DFT results

TiN on 1.8 nm HfO2 and 0.7 nm SiO2, cap plane with 1 Ti, oxygen plane with 2 N was studied in drift-diffusion with the PBEsol/HSE06 barrier, where its threshold voltage equals -0.0456 V.